{"compound": "cubic Na₃PSe₄", "system": "positive charge carriers (holes)", "method": "r2SCAN + spin-orbit coupling", "peak τ-scaled power factor σS²/τ at 300 K [×10¹⁰ W/(m K² s)]": 7.4, "peak τ-scaled power factor σS²/τ at 600 K [×10¹⁰ W/(m K² s)]": 23, "peak τ-scaled power factor σS²/τ at 900 K [×10¹⁰ W/(m K² s)]": 42}
{"compound": "Au7P10I", "space_group": "P-31m", "system": "holes", "method": "r2SCAN + spin-orbit coupling", "remark": "The undoped crystal's own electrons and holes change the coefficient by 10 μV/K or more up to 10¹⁸ per cm³ at 600 K and up to 10¹⁹ at 900 K, and the second set's often at heavier doping and lower temperature too. Those values, of which some even have their sign reversed, hang on the gap, and on giving electrons and holes the same relaxation time. r2SCAN usually makes a gap too narrow. HSE06 gives these bands a gap of 0.83 eV", "peak τ-scaled power factor σS²/τ at 300 K [×10¹⁰ W/(m K² s)]": 21, "peak τ-scaled power factor σS²/τ at 600 K [×10¹⁰ W/(m K² s)]": 29, "peak τ-scaled power factor σS²/τ at 900 K [×10¹⁰ W/(m K² s)]": 32}
{"compound": "Sc2W3O12", "space_group": "Pbcn", "system": "holes", "method": "HSE06", "remark": "The holes are so heavy that they may hop rather than move in bands, which the calculation assumes", "peak τ-scaled power factor σS²/τ at 300 K [×10¹⁰ W/(m K² s)]": 6.2, "peak τ-scaled power factor σS²/τ at 600 K [×10¹⁰ W/(m K² s)]": 7.9, "peak τ-scaled power factor σS²/τ at 900 K [×10¹⁰ W/(m K² s)]": 8.5}
{"compound": "Bi₂Cu₂O₂SeS", "space_group": "P4mm", "system": "free carriers (electrons)", "method": "HSE06 + spin-orbit coupling", "peak τ-scaled power factor σS²/τ at 300 K under the constraint abs(S) ≥ 100 μV K⁻¹ [×10¹⁰ W/(m K² s)]": 3.3, "peak τ-scaled power factor σS²/τ at 600 K under the constraint abs(S) ≥ 100 μV K⁻¹ [×10¹⁰ W/(m K² s)]": 14, "peak τ-scaled power factor σS²/τ at 900 K under the constraint abs(S) ≥ 100 μV K⁻¹ [×10¹⁰ W/(m K² s)]": 46}
{"compound": "MgGa₄O₇", "space_group": "C2/c", "system": "free carriers (electrons)", "method": "r2SCAN + spin-orbit coupling", "peak τ-scaled power factor σS²/τ at 300 K [×10¹⁰ W/(m K² s)]": 2.4, "peak τ-scaled power factor σS²/τ at 600 K [×10¹⁰ W/(m K² s)]": 6.6, "peak τ-scaled power factor σS²/τ at 900 K [×10¹⁰ W/(m K² s)]": 12}
{"compound": "NaSr₃NbO₆", "space_group": "R3̄c", "system": "free carriers (electrons)", "method": "r2SCAN + spin-orbit coupling", "peak τ-scaled power factor σS²/τ at 300 K [×10¹⁰ W/(m K² s)]": 18, "peak τ-scaled power factor σS²/τ at 600 K [×10¹⁰ W/(m K² s)]": 25, "peak τ-scaled power factor σS²/τ at 900 K [×10¹⁰ W/(m K² s)]": 26}
{"compound": "Mg₂Sn₂AsP₃", "space_group": "C2", "system": "positive charge carriers (holes)", "method": "r2SCAN + spin-orbit coupling", "peak τ-scaled power factor σS²/τ at 300 K under the constraint abs(S) ≥ 100 μV K⁻¹ [×10¹⁰ W/(m K² s)]": 13}
{"compound": "Sr3CaO4", "space_group": "Cmmm", "system": "electrons", "method": "HSE06 + spin-orbit coupling", "peak τ-scaled power factor σS²/τ at 300 K [×10¹⁰ W/(m K² s)]": 9.9, "peak τ-scaled power factor σS²/τ at 600 K [×10¹⁰ W/(m K² s)]": 29, "peak τ-scaled power factor σS²/τ at 900 K [×10¹⁰ W/(m K² s)]": 54}
{"compound": "BaPdS₂", "space_group": "Cmcm", "system": "free carriers (electrons)", "method": "r2SCAN + spin-orbit coupling", "remark": "The undoped crystal's own electrons and holes change the coefficient by 10 μV/K or more up to 10¹⁹ per cm³ at 600 K and up to 10²⁰ at 900 K, and the second set's often at heavier doping and lower temperature too. Those values hang on the gap, and on giving electrons and holes the same relaxation time. r2SCAN usually makes a gap too narrow. HSE06 gives these bands a gap of 1.19 eV", "peak τ-scaled power factor σS²/τ at 300 K [×10¹⁰ W/(m K² s)]": 19, "peak τ-scaled power factor σS²/τ at 600 K [×10¹⁰ W/(m K² s)]": 42, "peak τ-scaled power factor σS²/τ at 900 K [×10¹⁰ W/(m K² s)]": 59}
{"compound": "ordered Mg₀.₅Hg₀.₅Se", "space_group": "R3m", "system": "positive charge carriers (holes)", "method": "r2SCAN + spin-orbit coupling", "remark": "The undoped crystal's own electrons and holes change the coefficient by 10 μV/K or more up to 10¹⁸ per cm³ at 600 K and up to 10¹⁹ at 900 K, and the second set's often at heavier doping and lower temperature too. Those values, of which some even have their sign reversed, hang on the gap, and on giving electrons and holes the same relaxation time. r2SCAN usually makes a gap too narrow. HSE06 gives these bands a gap of 1.00 eV", "peak τ-scaled power factor σS²/τ at 300 K [×10¹⁰ W/(m K² s)]": 7.2, "peak τ-scaled power factor σS²/τ at 600 K [×10¹⁰ W/(m K² s)]": 21, "peak τ-scaled power factor σS²/τ at 900 K [×10¹⁰ W/(m K² s)]": 38}
{"compound": "BaCu₂Se₂", "space_group": "I4/mmm", "system": "positive charge carriers (holes)", "method": "HSE06 + spin-orbit coupling", "peak τ-scaled power factor σS²/τ at 300 K [×10¹⁰ W/(m K² s)]": 8.3, "peak τ-scaled power factor σS²/τ at 600 K [×10¹⁰ W/(m K² s)]": 30, "peak τ-scaled power factor σS²/τ at 900 K [×10¹⁰ W/(m K² s)]": 55}
{"compound": "LuCuO₂", "space_group": "R3̄m", "system": "positive charge carriers (holes)", "method": "r2SCAN + spin-orbit coupling", "peak τ-scaled power factor σS²/τ at 300 K [×10¹⁰ W/(m K² s)]": 43, "peak τ-scaled power factor σS²/τ at 600 K [×10¹⁰ W/(m K² s)]": 62, "peak τ-scaled power factor σS²/τ at 900 K [×10¹⁰ W/(m K² s)]": 70}